Relaxed structures from a DFT study of a Si dangling bond (backed by two Ge and one O) near the interface of HfO2/SiO2 on Si0.75Ge0.25(001) strained to Si

They can include metastable forms and reference structures, such as a clean host or a free molecule. Learned potentials proposed many of the starting structures, and made any amorphous part.

A reaction's end (FGe22H4Hf33O130Si100, net moment 1 μB), relaxed in r2SCAN:
290
Lattice="10.8885 0 0 0 10.8885 0 1.0626 -0.3853 38.1647" pbc="T T T"
Si 1.491 1.645 -0.001
O 2.912 2.47 0.006
Si 4.004 3.685 0.221
O 8.38 8.031 0.16
Si 9.499 9.213 0.24
Si 2.011 7.011 0.324
Si 7.26 6.888 0.419
Si 7.525 1.755 0.482
Si 9.215 3.473 0.507
Si 4.09 9.333 0.451
Si 0.278 8.09 1.547
Si 5.697 2.694 1.631
Si 3.05 5.37 1.616
Si 8.495 10.86 1.645
Ge 0.158 2.533 1.738
Ge 5.644 8.055 1.69
Ge 8.364 5.288 1.766
Ge 2.997 10.83 1.89
Ge 1.579 4.056 2.99
Si 9.851 6.713 2.994
Ge 7.051 9.518 3.017
Si 4.427 1.336 3.101
Si 4.338 6.663 3.113
Si 1.547 9.401 3.091
Si 9.784 1.175 3.187
Si 6.946 4.008 3.157
Si 8.383 2.621 4.445
Ge 2.976 2.673 4.431
Si 0.239 5.384 4.438
Si 2.95 8.056 4.432
Ge 8.448 8.075 4.393
Si 5.675 5.378 4.544
Si 0.271 10.753 4.53
Si 5.702 10.828 4.478
Si 1.618 1.284 5.842
Si 7.055 1.278 5.825
Si 9.764 4.005 5.803
Si 1.601 6.714 5.799
Si 7.067 6.746 5.849
Si 4.318 9.444 5.811
Si 9.773 9.427 5.836
Si 4.3 4.031 5.85
Si 2.995 -0.051 7.198
Ge 5.657 2.627 7.186
Si 0.242 2.651 7.196
Ge 2.946 5.388 7.232
Si 8.438 5.386 7.195
Ge 0.221 8.039 7.202
Si 5.694 8.107 7.21
Ge 8.415 10.803 7.212
Si 4.324 1.284 8.618
Si 9.786 1.293 8.582
Si 1.573 4.014 8.598
Ge 7.034 4.04 8.577
Si 4.352 6.743 8.596
Si 9.75 6.71 8.631
Ge 1.6 9.475 8.573
Si 7.04 9.453 8.609
Si 2.982 2.704 9.942
Si 11.082 -0.084 9.953
Si 5.72 -0.049 9.971
Ge 8.392 2.624 9.988
Si 5.669 5.387 9.985
Si 11.123 5.367 9.988
Ge 2.995 8.102 9.997
Si 8.395 8.101 9.982
Si 1.591 1.311 11.179
Si 9.73 4.038 11.325
Si 7.017 6.752 11.328
Si 4.401 9.492 11.326
Si 7.03 1.27 11.431
Si 4.341 4.035 11.393
Si 1.589 6.732 11.36
Si 9.728 9.466 11.389
Ge 2.995 0.033 12.56
Ge 11.084 2.581 12.577
Ge 8.365 5.402 12.734
Si 3.006 5.461 12.732
Si 11.128 8.107 12.719
Si 8.366 -0.096 12.83
Si 5.692 2.658 12.802
Ge 5.709 8.121 12.777
Ge 1.587 4.003 13.908
Si 1.67 9.527 13.918
Si 4.319 1.265 14.126
Si 9.79 1.252 14.101
Si 9.772 6.781 14.114
Si 7.007 4.038 14.2
Si 4.257 6.852 14.212
Ge 7.056 9.455 14.375
Si 0.569 0.115 15.333
Si 2.663 2.443 15.263
Si 10.95 5.145 15.264
Si 8.736 2.907 15.354
Si 3.281 8.707 15.399
Si 5.083 10.348 15.444
Si 5.857 5.704 15.471
Si 8.273 7.772 15.648
O 1.595 1.313 15.774
O 9.85 4.033 15.832
O 7.09 6.683 15.92
H 0.839 5.752 16.365
O 3.075 3.267 16.599
O 8.196 2.142 16.695
O 11.206 10.188 16.739
H 5.335 -0.12 16.853
O 5.099 5.383 16.88
O 2.5 8.599 16.873
O 8.919 8.045 17.136
Si 1.293 9.313 17.719
O 6.499 3.556 18.034
Si 2.603 3.343 18.143
Si 7.865 2.698 18.179
O 10.034 5.871 18.161
O 1.079 3.94 18.26
Si 5.318 4.632 18.285
Si 9.797 7.46 18.378
O 11.237 8.197 18.411
O 9.237 3.433 18.683
O 2.692 1.86 18.753
O 3.84 4.179 18.813
Si 10.512 4.46 18.826
O 1.962 10.226 18.876
O 7.415 1.503 19.142
O 5.944 5.569 19.448
Si 2.061 0.731 19.703
O 9.005 7.713 19.797
O 0.559 1.265 20.049
O 6.65 10.072 20.15
Si 7.516 0.545 20.424
O 10.731 4.735 20.392
O 9.115 0.265 20.593
Si 6.374 5.199 20.967
O 2.916 0.565 21.057
Si 10.376 1.04 21.212
O 7.819 4.545 21.242
Si 9.192 7.998 21.387
Hf 5.979 8.811 21.488
O 5.27 4.169 21.598
O 6.367 6.675 21.661
O 10.357 8.971 21.733
O 7.068 1.213 21.815
O 3.235 5.771 21.821
Hf 9.704 4.474 21.991
O 4.12 8.248 22.018
O 10.016 2.427 22.051
O 9.321 6.593 22.249
O 7.85 8.578 22.209
O 2.836 3.154 22.324
Si 3.872 4.379 22.35
O 1.526 7.706 22.314
O 11.025 0.295 22.499
Si 2.994 7.202 22.522
O 5.37 10.297 22.743
Hf 3.133 1.051 22.961
O 11.274 4.832 23.302
Hf 0.674 9.252 23.281
Hf 7.569 6.659 23.486
O 2.565 9.967 23.457
Hf 6.561 0.868 23.702
O 4.891 1.985 23.74
O 1.57 1.833 23.893
O 3.82 4.617 24.007
O 6.449 5.036 23.969
Hf 10.415 1.56 24.115
O 8.841 4.887 24.108
O 8.389 2.007 24.161
O 3.331 7.23 24.199
O 5.86 7.647 24.172
Hf 1.824 3.849 24.33
Hf 4.417 9.217 24.289
O 11.443 7.857 24.82
Hf 10.411 6.063 24.881
O 8.71 7.487 24.933
O 10.609 10.623 24.89
Hf 5.017 5.954 25.128
O 6.193 10.173 25.061
O 3.693 0.371 25.207
Hf 7.482 3.634 25.159
O 10.978 3.097 25.41
O 1.359 5.508 25.619
O 6.562 1.701 25.706
Hf 4.523 2.237 25.872
O 2.696 3.039 26.058
O 5.569 4.046 26.079
Hf 2.133 7.346 26.167
O 3.693 8.803 26.188
O 6.67 6.319 26.462
O 3.74 6.055 26.659
O 8.572 9.809 26.675
O 9.769 6.038 26.751
Hf 6.791 -0.205 26.923
Hf 8.274 7.628 26.928
Hf 10.494 10.449 26.944
O 1.427 0.806 26.994
O 7.975 3.804 27.048
O 1.262 9.155 27.023
Hf 2.993 10.51 27.053
O 9.896 1.484 27.188
Hf 0.916 2.748 27.311
O 4.666 0.93 27.503
O 6.467 8.854 27.716
Hf 6.487 4.964 28.03
O 1.92 6.937 28.225
O 9.957 7.996 28.157
O 7.242 1.178 28.349
O 10.371 3.958 28.333
Hf 8.854 2.546 28.522
O 2.216 3.833 28.472
O 4.877 3.717 28.591
Hf 3.359 5.507 28.643
O 8.001 6.224 28.674
Hf 9.935 5.903 28.889
O 5.2 6.431 28.998
O 2.748 9.766 29.021
O 10.594 10.374 29.026
Hf 0.814 8.556 29.132
Hf 5.571 1.935 29.346
O 0.902 1.908 29.477
O 7.269 3.521 29.539
Hf 5.731 8.369 29.543
O 5.384 10.529 29.81
O 3.705 1.559 30.041
Hf 2.324 3.011 30.349
O 11.04 6.992 30.265
O 9.262 1.95 30.419
O 2.889 5.152 30.534
O 7.349 8.223 30.514
Hf 10.871 0.542 30.723
Hf 3.584 10.415 30.671
O 9.492 4.76 30.809
O 0.891 9.413 31.041
O 4.369 8.523 31.051
O 5.806 2.589 31.372
Hf 7.886 3.306 31.537
O 1.918 0.916 31.732
O 0.989 3.75 31.762
Si 10.517 4.587 32.034
Si 7.669 8.447 32.081
O 3.44 3.422 32.246
O 7.04 5.001 32.219
Hf 11.122 7.934 32.3
O 9.847 0.131 32.403
O 2.344 7.269 32.416
O 9.131 7.894 32.363
O 7.42 10 32.424
Hf 2.455 5.24 32.596
O 7.759 1.741 32.739
Si 4.796 2.661 32.653
O 11.183 5.865 32.753
O 6.454 7.651 32.905
O 3.159 9.896 32.862
Si 8.37 0.287 33.038
O 4.241 1.163 33.002
Si 2.716 0.544 33.127
O 9.617 3.684 33.09
O 4.674 6.003 33.078
Hf 4.006 8.009 33.119
Si 6.321 5.998 33.233
O 5.447 3.372 33.972
O 11.152 8.75 34.111
O 1.88 0.905 34.425
O 2.421 5.239 34.561
O 8.248 0.094 34.659
Si 9.885 3.524 34.745
O 7.096 5.912 34.669
O 11.455 3.085 34.925
O 3.364 7.66 34.978
O 8.766 2.543 35.336
O 9.555 4.98 35.327
Si 1.881 2.208 35.412
O 3.47 2.635 35.376
O 9.197 7.523 35.426
Si 5.102 2.822 35.489
Si 10.715 8.15 35.537
O 6.182 1.59 35.607
Si 8.418 6.112 35.603
Si 2.405 6.481 35.592
Si 7.793 1.268 35.669
O 11.77 6.968 35.873
O 5.403 3.735 36.81
O 10.808 9.192 36.815
O 1.599 1.82 36.931
O 2.84 5.901 37.051
O 7.861 5.952 37.122
O 8.144 0.815 37.169
H 10.652 3.59 37.333
F 5.801 9.627 37.324
H 2.741 -0.142 37.719
O 4.046 7.888 38.09

A reaction's end (FGe22H4Hf33O130Si100, net moment 1 μB), relaxed in HSE06:
290
Lattice="10.8885 0 0 0 10.8885 0 1.0626 -0.3853 38.1647" pbc="T T T"
O 2.838 2.756 0.113
O 8.316 8.125 0.164
Si 9.48 9.256 0.225
Si 4.047 3.843 0.254
Si 1.993 7.052 0.315
Si 4.076 9.4 0.294
Si 1.589 1.742 0.35
Si 7.202 6.979 0.422
Si 7.497 1.789 0.511
Si 9.126 3.557 0.519
Si 0.24 8.124 1.525
Ge 2.812 0.056 1.57
Si 5.673 2.757 1.635
Si 8.513 0.038 1.65
Si 3.066 5.495 1.653
Ge 5.583 8.17 1.654
Ge 0.056 2.744 1.786
Ge 8.291 5.38 1.756
Si 4.291 1.363 2.96
Ge 1.551 4.203 3.01
Si 9.803 6.776 2.98
Si 1.509 9.506 2.993
Ge 7.016 9.608 2.985
Si 4.327 6.787 3.131
Si 9.759 1.278 3.192
Si 6.907 4.078 3.156
Si 5.607 0.03 4.389
Ge 2.924 2.726 4.37
Si 8.34 2.702 4.439
Si 0.195 5.496 4.449
Ge 8.396 8.148 4.36
Si 2.908 8.189 4.382
Si 5.642 5.457 4.534
Si 0.249 10.83 4.488
Si 1.581 1.357 5.815
Si 6.968 1.358 5.764
Si 4.248 4.093 5.8
Si 9.728 4.084 5.79
Si 1.56 6.845 5.764
Si 7.034 6.819 5.835
Si 4.28 9.537 5.78
Si 9.732 9.508 5.788
Ge 8.347 -0.006 7.146
Si 2.96 0.033 7.173
Si 0.202 2.722 7.167
Ge 5.604 2.706 7.155
Ge 2.896 5.473 7.17
Si 8.404 5.463 7.178
Ge 11.062 8.137 7.179
Si 5.65 8.184 7.174
Si 9.73 1.361 8.532
Ge 6.992 4.111 8.546
Ge 1.563 9.559 8.548
Si 4.284 1.359 8.595
Si 1.533 4.095 8.555
Si 4.31 6.811 8.551
Si 9.716 6.787 8.607
Si 7 9.525 8.569
Si 5.683 0.017 9.938
Si 11.028 -0.007 9.913
Si 2.939 2.785 9.904
Si 5.623 5.46 9.947
Si 8.353 8.174 9.945
Ge 8.35 2.69 9.954
Si 11.088 5.436 9.954
Ge 2.956 8.167 9.96
Si 1.543 1.387 11.13
Si 9.694 4.105 11.287
Si 1.553 6.796 11.329
Si 6.975 6.821 11.285
Si 4.367 9.553 11.292
Si 6.992 1.332 11.4
Si 4.3 4.105 11.357
Si 9.687 9.534 11.352
Ge 2.95 0.099 12.507
Ge 11.047 2.647 12.545
Si 2.972 5.528 12.702
Ge 8.323 5.468 12.689
Si 11.086 8.17 12.678
Si 8.328 -0.036 12.797
Si 5.649 2.721 12.76
Ge 5.676 8.18 12.75
Ge 1.556 4.064 13.878
Si 1.637 9.584 13.87
Si 4.278 1.321 14.075
Si 9.757 1.305 14.064
Si 9.732 6.841 14.073
Si 6.973 4.094 14.153
Si 4.231 6.901 14.188
Ge 7.028 9.51 14.349
Si 2.63 2.492 15.227
Si 10.903 5.199 15.221
Si 0.538 0.165 15.291
Si 8.696 2.957 15.312
Si 3.251 8.761 15.345
Si 5.836 5.747 15.448
Si 5.045 10.405 15.391
Si 8.246 7.821 15.628
O 1.558 1.365 15.723
O 9.799 4.09 15.776
O 7.058 6.738 15.881
H 0.773 5.802 16.335
O 3.048 3.288 16.576
O 8.159 2.191 16.652
O 11.188 10.238 16.698
H 5.282 -0.056 16.8
O 2.471 8.646 16.816
O 5.122 5.389 16.868
O 8.895 8.058 17.122
Si 1.274 9.358 17.671
Si 2.583 3.371 18.119
O 6.465 3.529 18.059
Si 7.856 2.706 18.153
O 1.064 3.973 18.236
O 10.04 5.906 18.168
Si 5.31 4.635 18.275
Si 9.789 7.492 18.36
O 11.217 8.247 18.368
O 9.219 3.467 18.633
O 2.665 1.897 18.745
O 3.82 4.206 18.782
Si 10.497 4.481 18.807
O 1.958 10.259 18.827
O 7.467 1.487 19.114
O 5.939 5.556 19.45
Si 2.053 0.746 19.678
O 9.015 7.738 19.791
O 11.437 1.251 20.045
O 6.659 10.066 20.13
Si 7.524 0.538 20.406
O 10.706 4.707 20.38
O 9.115 0.245 20.613
O 2.914 0.568 21.026
Si 6.369 5.176 20.966
Si 10.381 1.018 21.216
O 7.81 4.523 21.251
Si 9.188 7.975 21.387
Hf 5.99 8.785 21.45
O 5.262 4.154 21.598
O 6.363 6.649 21.664
O 7.056 1.203 21.792
O 3.234 5.752 21.831
O 10.345 8.937 21.777
Hf 9.7 4.452 21.991
O 4.147 8.22 22.049
O 10.023 2.401 22.06
O 9.306 6.563 22.233
O 7.84 8.545 22.199
O 2.837 3.14 22.332
O 1.55 7.702 22.305
Si 3.871 4.361 22.357
O 11.041 0.272 22.494
Si 3.006 7.181 22.532
O 5.412 10.245 22.733
Hf 3.121 1.031 22.937
O 11.264 4.795 23.314
Hf 0.69 9.227 23.289
O 2.586 9.951 23.442
Hf 7.565 6.625 23.488
Hf 6.567 0.84 23.682
O 4.879 1.928 23.73
O 1.574 1.815 23.889
O 3.826 4.591 24.012
O 6.458 5 23.988
Hf 10.425 1.541 24.11
O 8.841 4.855 24.109
O 8.392 1.977 24.162
O 3.337 7.198 24.203
O 5.869 7.596 24.211
Hf 1.829 3.823 24.344
Hf 4.436 9.18 24.277
O 11.449 7.816 24.815
Hf 10.409 6.022 24.896
O 10.622 10.606 24.887
O 8.712 7.425 24.95
O 6.204 10.146 25.053
O 3.697 0.329 25.219
Hf 7.483 3.599 25.176
Hf 5.029 5.907 25.153
O 10.992 3.058 25.424
O 1.363 5.475 25.62
O 6.56 1.668 25.686
Hf 4.525 2.183 25.867
O 2.701 3.002 26.064
O 5.569 3.999 26.091
Hf 2.145 7.307 26.167
O 3.692 8.766 26.173
O 6.682 6.257 26.498
O 3.746 6.017 26.673
O 8.596 9.749 26.682
O 9.778 5.987 26.774
Hf 6.813 -0.263 26.914
Hf 10.512 10.425 26.939
O 1.442 0.766 27.013
Hf 8.288 7.562 26.952
O 1.259 9.11 27.02
O 7.964 3.746 27.074
Hf 3.006 10.464 27.051
O 9.911 1.451 27.197
Hf 0.928 2.706 27.331
O 4.67 0.89 27.505
O 6.488 8.813 27.731
Hf 6.493 4.911 28.068
O 1.935 6.893 28.223
O 9.956 7.914 28.197
O 7.243 1.125 28.341
O 10.366 3.905 28.368
Hf 8.85 2.492 28.527
O 2.219 3.795 28.497
O 4.897 3.664 28.633
Hf 3.368 5.465 28.658
O 8.017 6.149 28.715
Hf 9.952 5.85 28.923
O 5.207 6.398 29.017
O 2.775 9.675 29.003
O 10.601 10.32 29.014
Hf 0.819 8.502 29.122
Hf 5.579 1.857 29.366
O 0.919 1.867 29.497
O 7.28 3.447 29.581
Hf 5.763 8.337 29.571
O 5.377 10.478 29.804
O 3.715 1.489 30.069
O 11.094 6.928 30.272
O 9.259 1.863 30.416
Hf 2.349 2.964 30.381
O 7.403 8.223 30.506
O 2.948 5.079 30.557
Hf 10.875 0.498 30.713
Hf 3.56 10.343 30.66
O 9.538 4.654 30.934
O 0.925 9.38 31.012
O 4.442 8.516 31.112
O 5.841 2.444 31.425
Hf 7.928 3.234 31.559
O 1.909 0.932 31.744
O 1.068 3.717 31.814
Si 10.592 4.517 32.143
Si 7.775 8.406 32.067
O 3.493 3.334 32.268
O 7.053 4.894 32.252
O 9.238 7.854 32.31
Hf 11.23 7.884 32.307
O 7.554 9.959 32.433
O 9.944 0.137 32.459
O 2.434 7.235 32.454
Hf 2.548 5.219 32.623
Si 4.823 2.559 32.692
O 7.838 1.702 32.796
O 11.266 5.829 32.784
O 3.035 9.838 32.783
O 6.59 7.578 32.888
Si 8.464 0.251 33.084
Si 2.654 0.475 33.122
O 4.25 1.038 33.087
O 4.755 6.008 33.13
Si 6.404 5.954 33.247
Hf 4.106 8.026 33.203
O 9.79 3.6 33.252
H 5.038 -0.225 33.791
O 5.426 3.27 34.023
O 11.191 8.713 34.11
F 5.26 9.788 34.132
O 1.889 0.799 34.464
O 2.461 5.182 34.586
O 8.288 0.057 34.703
O 7.198 5.833 34.666
Si 9.987 3.433 34.908
O 3.402 7.603 35.011
O 11.512 2.891 35.263
O 8.8 2.489 35.427
O 9.26 7.455 35.413
O 3.493 2.498 35.508
O 9.628 4.9 35.462
Si 10.758 8.117 35.535
Si 1.95 1.952 35.611
Si 5.116 2.761 35.556
Si 8.486 6.053 35.636
Si 2.436 6.428 35.61
Si 7.821 1.22 35.718
O 6.203 1.532 35.657
O 11.813 6.946 35.88
O 5.452 3.742 36.811
O 10.822 9.177 36.795
O 1.861 1.243 37.062
O 2.84 5.862 37.083
O 7.859 5.985 37.13
O 8.124 0.765 37.226
H 10.682 3.604 37.365
O 4.005 7.917 38.026

A reaction's end (FGe22H4Hf33O130Si100, net moment 1 μB), relaxed in HSE06:
290
Lattice="10.8885 0 0 0 10.8885 0 1.0626 -0.3853 38.1647" pbc="T T T"
Si 1.477 1.653 0.019
O 2.904 2.458 0.037
Si 3.997 3.672 0.235
O 8.383 8.026 0.18
Si 2.008 7.007 0.329
Si 9.501 9.205 0.25
Si 7.264 6.884 0.429
Si 7.523 1.751 0.497
Si 9.21 3.462 0.53
Si 4.094 9.318 0.458
Si 5.695 2.69 1.641
Si 3.046 5.365 1.62
Si 0.277 8.082 1.556
Si 8.494 10.853 1.65
Ge 5.645 8.042 1.697
Ge 0.152 2.534 1.757
Ge 8.363 5.283 1.775
Ge 3.019 10.808 1.918
Ge 1.574 4.059 2.999
Si 9.851 6.708 3.001
Ge 7.047 9.514 3.021
Si 4.436 1.338 3.117
Si 4.335 6.654 3.119
Si 1.542 9.389 3.101
Si 9.779 1.165 3.194
Si 6.942 4.005 3.164
Si 8.381 2.617 4.445
Ge 2.971 2.671 4.433
Si 0.235 5.384 4.446
Si 2.949 8.05 4.434
Ge 8.446 8.071 4.393
Si 5.673 5.373 4.549
Si 0.269 10.747 4.534
Si 5.703 10.825 4.485
Si 1.615 1.28 5.844
Si 7.057 1.274 5.826
Si 9.761 4 5.803
Si 1.601 6.711 5.8
Si 4.316 9.44 5.811
Si 9.771 9.421 5.836
Si 4.298 4.026 5.851
Si 7.065 6.743 5.85
Si 2.995 -0.053 7.195
Si 0.24 2.648 7.193
Ge 5.655 2.622 7.183
Ge 2.945 5.385 7.23
Si 8.437 5.383 7.192
Ge 0.221 8.035 7.2
Si 5.693 8.104 7.207
Ge 8.416 10.8 7.21
Si 4.322 1.28 8.614
Si 9.787 1.291 8.578
Si 1.57 4.01 8.594
Ge 7.032 4.037 8.572
Si 4.353 6.741 8.591
Si 9.749 6.706 8.627
Si 7.038 9.45 8.603
Ge 1.599 9.473 8.568
Si 11.08 -0.086 9.946
Si 2.981 2.703 9.933
Si 5.72 -0.052 9.963
Ge 8.391 2.621 9.982
Si 5.666 5.386 9.976
Si 11.123 5.364 9.98
Ge 2.996 8.101 9.99
Si 8.394 8.099 9.971
Si 1.59 1.309 11.165
Si 9.73 4.038 11.314
Si 7.015 6.751 11.312
Si 4.403 9.491 11.318
Si 7.028 1.267 11.423
Si 4.339 4.034 11.382
Si 1.589 6.73 11.35
Si 9.726 9.465 11.377
Ge 2.996 0.035 12.546
Ge 11.083 2.577 12.563
Ge 8.363 5.404 12.716
Si 3.01 5.465 12.719
Si 11.127 8.106 12.703
Si 8.366 -0.1 12.816
Si 5.689 2.658 12.787
Ge 5.712 8.119 12.765
Ge 1.589 4.005 13.888
Si 1.67 9.524 13.899
Si 9.788 1.248 14.085
Si 4.319 1.266 14.11
Si 9.768 6.783 14.095
Si 7.005 4.04 14.176
Si 4.26 6.852 14.201
Ge 7.058 9.452 14.36
Si 2.662 2.443 15.245
Si 10.942 5.142 15.237
Si 0.571 0.115 15.31
Si 8.729 2.907 15.329
Si 3.283 8.709 15.376
Si 5.084 10.346 15.42
Si 5.865 5.704 15.457
Si 8.275 7.771 15.636
O 1.593 1.313 15.74
O 9.839 4.033 15.792
O 7.095 6.682 15.899
H 0.819 5.743 16.348
O 3.063 3.261 16.585
O 8.186 2.153 16.672
O 11.218 10.194 16.718
H 5.335 -0.126 16.829
O 5.118 5.371 16.866
O 2.509 8.609 16.852
O 8.924 8.041 17.122
Si 1.304 9.322 17.697
O 6.494 3.54 18.04
Si 2.598 3.348 18.128
Si 7.87 2.698 18.16
O 10.05 5.884 18.16
O 1.081 3.954 18.251
Si 5.321 4.624 18.274
Si 9.809 7.471 18.365
O 11.245 8.209 18.387
O 9.236 3.449 18.648
O 2.676 1.871 18.747
O 3.839 4.18 18.789
Si 10.512 4.467 18.813
O 1.971 10.234 18.854
O 7.446 1.496 19.123
O 5.941 5.558 19.441
Si 2.056 0.733 19.689
O 9.027 7.73 19.787
O 11.439 1.245 20.041
O 6.649 10.077 20.134
Si 7.517 0.545 20.411
O 10.715 4.718 20.382
O 9.11 0.259 20.604
O 2.911 0.575 21.041
Si 6.364 5.197 20.963
Si 10.375 1.033 21.209
O 7.804 4.546 21.25
Si 9.191 7.993 21.379
Hf 5.976 8.808 21.463
O 5.256 4.178 21.596
O 6.354 6.673 21.651
O 7.057 1.214 21.796
O 3.227 5.781 21.827
O 10.344 8.962 21.764
O 10.017 2.421 22.045
Hf 9.694 4.471 21.986
O 4.125 8.251 22.018
O 9.31 6.585 22.231
O 7.84 8.562 22.187
O 2.831 3.168 22.328
O 1.534 7.723 22.312
Si 3.864 4.39 22.352
O 11.027 0.294 22.495
Si 2.996 7.213 22.524
O 5.394 10.279 22.737
Hf 3.117 1.058 22.946
O 11.255 4.826 23.303
Hf 0.68 9.259 23.286
O 2.576 9.976 23.448
Hf 7.561 6.658 23.474
Hf 6.559 0.87 23.685
O 4.877 1.967 23.726
O 1.562 1.845 23.879
O 3.817 4.624 24.006
O 6.446 5.039 23.975
Hf 10.415 1.568 24.105
O 8.832 4.891 24.101
O 8.384 2.013 24.154
O 3.333 7.239 24.197
O 5.859 7.641 24.179
Hf 1.819 3.857 24.332
Hf 4.424 9.221 24.284
O 11.44 7.861 24.819
O 10.613 -0.25 24.889
Hf 10.403 6.066 24.876
O 8.705 7.475 24.925
Hf 5.017 5.952 25.135
O 6.191 10.186 25.058
O 3.686 0.372 25.214
Hf 7.476 3.638 25.162
O 10.981 3.092 25.409
O 1.353 5.517 25.606
O 6.554 1.71 25.683
Hf 4.516 2.229 25.855
O 2.691 3.04 26.049
O 5.563 4.045 26.081
Hf 2.132 7.35 26.166
O 3.684 8.809 26.18
O 6.667 6.318 26.468
O 9.764 6.043 26.748
O 3.733 6.062 26.659
O 8.579 9.808 26.671
Hf 6.799 -0.202 26.917
Hf 8.278 7.623 26.925
Hf 10.5 10.461 26.942
O 1.429 0.807 27.001
O 1.261 9.159 27.025
O 7.963 3.802 27.053
Hf 2.993 10.51 27.058
O 9.902 1.491 27.198
Hf 0.915 2.748 27.313
O 4.667 0.942 27.496
O 6.478 8.865 27.719
Hf 6.488 4.969 28.036
O 1.918 6.939 28.22
O 9.958 7.985 28.16
O 7.238 1.188 28.338
O 10.368 3.96 28.331
Hf 8.851 2.552 28.524
O 2.218 3.83 28.472
O 4.882 3.733 28.609
Hf 3.359 5.508 28.642
O 8.003 6.228 28.673
Hf 9.936 5.907 28.888
O 5.193 6.444 28.996
O 2.75 9.765 29.026
O 10.597 10.371 29.021
Hf 0.812 8.556 29.129
Hf 5.571 1.94 29.344
O 0.901 1.911 29.487
O 7.27 3.518 29.547
Hf 5.738 8.378 29.544
O 5.381 10.532 29.798
O 3.71 1.563 30.043
Hf 2.326 3.013 30.349
O 11.04 6.992 30.263
O 9.255 1.942 30.415
O 2.881 5.146 30.53
O 7.351 8.241 30.522
Hf 10.867 0.538 30.719
Hf 3.59 10.421 30.671
O 9.502 4.748 30.821
O 0.875 9.41 31.037
O 4.384 8.538 31.058
O 5.815 2.58 31.38
Hf 7.892 3.302 31.544
O 1.922 0.906 31.728
O 1.002 3.748 31.772
Si 10.529 4.58 32.041
Si 7.68 8.453 32.085
O 3.453 3.429 32.238
O 7.048 4.993 32.239
Hf 11.127 7.93 32.301
O 9.852 0.137 32.404
O 2.357 7.27 32.418
O 9.139 7.897 32.358
O 7.433 10 32.442
Hf 2.465 5.242 32.596
O 7.774 1.741 32.746
Si 4.798 2.659 32.654
O 11.197 5.863 32.745
O 6.471 7.65 32.907
O 3.167 9.899 32.86
Si 8.382 0.29 33.047
O 4.234 1.165 32.998
Si 2.716 0.541 33.123
O 9.636 3.684 33.104
O 4.692 6.013 33.084
Hf 4.017 8.011 33.122
Si 6.336 6.003 33.241
O 5.436 3.36 33.982
O 11.149 8.739 34.116
O 1.878 0.905 34.417
O 2.434 5.249 34.559
O 8.26 0.099 34.668
O 7.107 5.921 34.678
Si 9.897 3.52 34.757
O 11.463 3.081 34.945
O 3.378 7.664 34.979
O 8.78 2.538 35.342
O 9.555 4.972 35.34
Si 1.884 2.192 35.418
O 3.471 2.613 35.389
O 9.212 7.512 35.44
Si 5.101 2.806 35.496
Si 10.726 8.144 35.545
O 6.194 1.589 35.608
Si 8.426 6.109 35.615
Si 2.42 6.487 35.592
Si 7.804 1.27 35.676
O 11.788 6.973 35.874
O 5.394 3.71 36.825
O 10.815 9.178 36.827
O 1.601 1.788 36.931
O 2.848 5.908 37.053
O 7.867 5.952 37.13
O 8.145 0.828 37.179
F 5.795 9.609 37.328
H 10.651 3.566 37.353
H 2.733 -0.152 37.814
O 4.035 7.889 38.109
